We ran DFT-HSE06 on trigonal Cm₂SnI₂ (P3̄m1) and found that its calculated energy band gap is 0.31 eV.
We ran DFT-r2SCAN on tetragonal RhIrPt (P4/nmm) and found that its calculated energy band gap is 0.00 eV.
When hexagonal Nb₄InGeC₂ (P6̄m2) is calculated with DFT-r2SCAN, the ρ × λ (worst axis) is 34.1 ×10⁻¹⁶ Ω m².
We ran DFT-HSE06 on tetragonal SrCrF₄ (I4/mcm) and found that its calculated smallest valence-to-conduction band separation at the same k-point is 4.97 eV.
When RuCu3Zn4 (P4/mmm) is calculated with DFT-r2SCAN, the elastic modulus c11 is 225 GPa, the elastic modulus c12 is 81.4 GPa, the elastic modulus c13 is 144 GPa, the elastic modulus c33 is 158 GPa, the elastic modulus c44 is 103 GPa and the elastic modulus c66 is 48.0 GPa.
We ran DFT-r2SCAN on rhombohedral ScTa₄C₅ (R3̄m) and found that its 400–700 nm absorption cross section per volume of a sphere in water in the small-particle limit is 20 μm²/μm³ and its 700–1350 nm absorption cross section per volume of a sphere in water in the small-particle limit is 7.5 μm²/μm³.
When orthorhombic La₃Ga₂Ge₃ (Cmcm) is calculated with DFT-r2SCAN, the optical dielectric constant (real part, 633 nm) is 6.5 and the Im(ε) at 633 nm is 20.
When orthorhombic SrAuAl₂ (Cmcm) is calculated with DFT-r2SCAN, the Bader volume averaged over Sr sites is 20.3 Å³, the Bader volume averaged over Au sites is 37.9 Å³ and the Bader volume averaged over Al sites is 16.9 Å³.
We ran r2SCAN+rVV10 shifted to the HSE06 gap on orthorhombic Bi₂OSF₂ (Pmc2₁) and found that its a-axis refractive index at 589 nm is 2.66, its refractive index along the b axis at 589 nm is 2.48 and its refractive index n in the crystallographic c direction at λ = 589 nm is 2.59.
We ran DFT-r2SCAN on tetragonal PdAg₄Au₄ (I4/mmm) and found that its ρ × λ (worst axis) is 14.6 ×10⁻¹⁶ Ω m².
We ran DFT-r2SCAN on monoclinic Co₇Pt₃ (C2/m) and found that its unscreened plasma frequency is 5.61 eV, its root-mean-square Fermi velocity is 4.66 ×10⁵ m/s, its ρ0λ product is 9.89 ×10⁻¹⁶ Ω m², its minimum plasma frequency is 5.36 eV, its maximum plasma frequency is 5.84 eV and its resistivity–mean free path product along the best axis is 8.59 ×10⁻¹⁶ Ω m².
We ran DFT-r2SCAN on Y3Cu3Zn (C2/m) and found that its density of electronic states at εF is 0.85 per eV per atom.
We ran DFT-HSE06 on orthorhombic BaYbCdP₂ (Cmc2₁) and found that its calculated smallest valence-to-conduction band separation at the same k-point is 0.96 eV, its calculated band gap including spin-orbit coupling is 0.43 eV and its calculated Eg^dir (with SOC) is 0.52 eV.
When BaBi2F12 (P-1) is calculated with r2SCAN+rVV10, the CBM effective mass is 1.00 m₀.
When GaSBr (Pmn21) is calculated with r2SCAN+rVV10 shifted to the HSE06 gap, the lowest photon energy with direct absorption coefficient α_dir ≥ 1 μm⁻¹ is 3.50 eV, the calculated onset energy in excess of the band gap Eg is 0.19 eV, the lowest photon energy with direct absorption coefficient α_dir ≥ 10 μm⁻¹ is 4.43 eV, the direct optical absorption coefficient α at λ = 589 nm is 0.00 per μm and the theoretical maximum power conversion efficiency of a 0.5 μm thick solar cell from direct absorption is 1.2 %.
When tetragonal Ti₂IrCu (P4/mmm) is calculated with DFT-r2SCAN, the ρ × λ (worst axis) is 12.3 ×10⁻¹⁶ Ω m².
We ran DFT-r2SCAN on monoclinic YRhF₇ (P2₁/c) and found that its Bader volume averaged over Y sites is 11.8 Å³, its Bader volume averaged over Rh sites is 10.4 Å³ and its Bader volume averaged over F sites is 14.1 Å³.
When triclinic C₁₆H₁₄N₂O₁₀ (P1̄) is calculated with r2SCAN+rVV10, the minimum hydrogen–oxygen bond distance d_min is 0.97 Å, the minimum carbon–hydrogen bond distance d_min is 1.08 Å, the minimum carbon–oxygen bond distance d_min is 1.23 Å, the shortest N–N distance is 1.25 Å and the shortest C–C distance is 1.38 Å.
When hexagonal RbCoBr₃ (P6₃/mmc) is calculated with r2SCAN+U+rVV10, the net magnetic moment μ is 0.00 μB/atom.
We ran DFT-HSE06 on triclinic C₁₇H₁₅N₃OS (P1̄) and found that its calculated smallest valence-to-conduction band separation at the same k-point is 2.80 eV and its calculated band gap including spin-orbit coupling is 2.74 eV.
We ran r2SCAN+rVV10 shifted to the HSE06 gap on trigonal CsNaNpBr₆ (P3̄1c) and found that its n(0) is 1.69, its ε_inf is 2.87, its RI at 589 nm is 1.73, its long-wavelength birefringence is 0.000, its birefringence at a wavelength of 589 nm is 0.002 and its Abbe number Vd is 24.
When orthorhombic NaCuTiS₃ (Pnma) is calculated with DFT-r2SCAN, the shear modulus μ is 23.4 GPa, the Young's modulus is 60.1 GPa, the Poisson coefficient is 0.29, the volumetric mass density is 3.47 g/cc, the bulk modulus under hydrostatic loading is 42.1 GPa and the universal anisotropy index A^U is 3.1.
When monoclinic PdCu₂Ga₂ (C2/m) is calculated with DFT-r2SCAN, the elastic modulus c11 is 226 GPa, the elastic modulus c12 is 133 GPa, the elastic modulus c13 is 103 GPa, the elastic modulus c22 is 155 GPa, the elastic modulus c23 is 143 GPa and the elastic modulus c33 is 162 GPa.
We ran DFT-r2SCAN on trigonal Sc₆O (P3̄1m) and found that its shear modulus μ is 45.0 GPa, its Young's modulus is 112 GPa, its Poisson coefficient is 0.24, its volumetric mass density is 3.24 g/cc, its bulk modulus under hydrostatic loading is 72.8 GPa and its universal anisotropy index A^U is 0.11.
We ran r2SCAN+U on monoclinic Ni₂Pd₃O₈ (C2/m) and found that its volume per atom is 10.9 Å3/atom.
When tetragonal TbRh₂Si₂ (I4/mmm) is calculated with DFT-r2SCAN, the 400–700 nm absorption cross section per volume of a sphere in water in the small-particle limit is 22 μm²/μm³ and the 700–1350 nm absorption cross section per volume of a sphere in water in the small-particle limit is 4.8 μm²/μm³.
We ran DFT-r2SCAN on orthorhombic V (Pmma) and found that its unscreened Drude plasma frequency ħω_p is 6.57 eV, its smallest eigenvalue of the unscreened plasma frequency tensor is 5.76 eV, its lowest volume plasmon energy Ep is 11.67 eV, its absorptance averaged over the solar spectrum in the opaque limit is 34 %, its luminous transmittance of a 10 nm thick film is 16 % and its width of the photon-energy range with hyperbolic dispersion is 0.00 eV. When V (Im-3m) is measured, the plasma energy is 4.92 eV (from infrared Drude fit, optical).
When orthorhombic Ti₃VNi₂ (Pmma) is calculated with DFT-r2SCAN, the ΔHf is -0.25 eV/atom.
When tetragonal LaMg₈Cu₄ (I4/mmm) is calculated with DFT-r2SCAN, the La 5d projected DOS at the Fermi level (states/eV per La atom) is 2.08, the La 4f projected DOS at the Fermi level (states/eV per La atom) is 0.12 and the Cu 3d projected DOS at the Fermi level (states/eV per Cu atom) is 0.10.
When tetragonal Fe₂Co (I4/mmm) is calculated with DFT-r2SCAN, the Bader volume averaged over Fe sites is 11.3 Å³ and the Bader volume averaged over Co sites is 11.9 Å³.
When monoclinic BaMo₂H₈ (Cm) is calculated with DFT-r2SCAN, the L* (CIELAB colour) is 62, the a* is 2, the CIE b* is -2 and the colour coordinate C* (CIELAB) is 3.
We ran r2SCAN+rVV10 on orthorhombic LaTh₃As₄ (Cmmm) and found that its ρ × λ (worst axis) is 16.5 ×10⁻¹⁶ Ω m².